DFT results

formula	system	functional	remark	result
brookite TiO2:Zr (1 Zr_Ti in 8 f.u.)	stress-free	r²SCAN+rVV10	this method missed its lab check; these methods wrongly put other TiO2 phases below rutile; the brookite cell's phonons weren't tested	ΔE_tot w.r.t. the rutile-type phase -25.3 meV per formula unit
gaseous Sb(NMe2)2	-	PBE0-D3(BJ)	-	distance from the central Sb to the ligand N atom 2.021 angstrom; intrinsic atomic orbital (IAO) charge of the central Sb atom 0.64 e; Bader charge of the central Sb atom 1.01 e
bare a-HfO2 slab	etch step Cl2(g) → Cl (on 1 Hf and 1 O) + Cl (on 1 Hf) (Cl2 breaking its Cl-Cl bond), 1.19 nm² cell	r²SCAN+rVV10	one patch of a glass that a learned potential made	Cl-Cl distance at the transition state, a bond that the reaction breaks 2.04 angstrom; lower bound on ν‡, the imaginary frequency at the saddle point 45 1/cm
amorphous In2O3	O atom (bonded to 4 In; 3.68 Å from the defect) at interstitial H (charge +1; as a hydroxyl; nearest metals In at 2.5 Å, In at 2.5 Å, In at 2.6 Å, In at 2.7 Å and In at 2.8 Å)	HSE06 on r²SCAN geometries	such values missed their lab check; a learned potential made the glass	¹⁷O quadrupole coupling constant (C_Q) -2.39 MHz
amorphous SiO2 with 4.1 OH per nm²	reaction O-H* + Hf(NEtMe)4 → O-Hf(NEtMe)3* + HNEtMe (with further changes of bonds; Hf(NEtMe)4 = tetrakis(ethylmethylamido)hafnium), 1.45 nm² cell	optB88-vdW//r²SCAN+rVV10	not checked against measurements; one patch of a glass that a learned potential made; other bonds change too; the slab has a lower form	E(adsorbed products) − E(separated reactants) -3.72 eV; overall reaction energy, separated reactants to separated products -2.23 eV; product desorption energy 1.49 eV
TiO2 in its rutile form	(111) film clamped to the lattice of RuO2, space group C2/m	r²SCAN+rVV10	not checked against measurements	strain-induced energy change ΔE from the zero-stress state 28.8 meV per formula unit; ½(σ11 + σ22) in the film plane (positive when tensile) -4.4 GPa; in-plane strain imposed via the basal lattice parameter (positive = tensile) -2.57 %; in-plane strain ε∥ applied via c (> 0 for tension) 5.26 %
reaction Ti(N(CH3)2)2* + H* → Ti(N(CH3)2)* + HN(CH3)2* on Si/Ti-terminated C54-TiSi2(131) (axes a < b < c)	-	RPBE//rev-vdW-DF2	this method puts whole depositions too far uphill	reaction energy E_rxn, non-interacting separate adsorbates 0.63 eV
(10-10) face of AlN whose topmost Al atoms each carry one NH2 and whose topmost N atoms each carry one H	band of the C-H stretch of CH3 bonded to N (the highest in wavenumber of 3 such; 3 modes per cell) at the reacting site after the step N-H* + Hf(NMe2)4 → N-Hf(NMe2)3* + HNMe2, 0.9 nm² cell	r²SCAN+rVV10	noisy force constants; the product may have lower forms	ω_harm (intensity-weighted mean) 3088 1/cm; ν_anh (Morse estimate) 2956 1/cm; harmonic vibrational frequency upon H-to-D isotopic substitution 2281 1/cm
fluorine in-diffusion at Al(111)	2.0 F atoms/nm², from its most stable site on the surface to that up to 2.15 Å deep	rev-vdW-DF2 + harmonic transition-state theory	not checked against measurements; has an imaginary mode, so a lower structure may lie near	log₁₀ rate constant (s⁻¹) at 200 °C -6.4; log₁₀ rate constant (s⁻¹) at 300 °C -3.2; log₁₀ rate constant (s⁻¹) at 400 °C -0.9
one N atom replacing one O atom in amorphous In-Ga-Zn oxide (In:Ga:Zn atomic ratio 5:1:6)	at an O site originally bonded to Zn at 1.97 Å, In at 2.05 Å, In at 2.12 Å, Zn at 2.33 Å	HSE06 (relaxed in HSE06)	a learned potential made the glass; not checked against measurements, and a related check on crystals missed; the RPA puts such levels lower in energy; one site in one model	(+1/-1) transition level below the conduction band 0.67 eV
H-covered diamond(111)	neutral Ge atom on C's site, 0.88 nm² cell	r²SCAN+rVV10	-	mean length of the Ge atom's bonds to the host (in the top atomic layer) 1.84 Å; mean length of the Ge atom's bonds to the host (in the second atomic layer) 1.82 Å; mean length of the Ge atom's bonds to the host (in the third atomic layer) 1.79 Å; mean length of the Ge atom's bonds to the host (in the fourth atomic layer) 1.77 Å; mean length of the Ge atom's bonds to the host (in the eighth atomic layer) 1.76 Å
O vacancy in a stack of monoclinic HfO2(001) sandwiched between Ti3AlC(001) electrodes	2.0 Å from the electrode's outer plane at interface 1, at a site bonded to 2 Hf + 1 Ti, 7.5×10¹³ per cm²	DFT (PBEsol)	one site in one model	number of electrons the electrode gains from the defect, from Bader analysis 0.19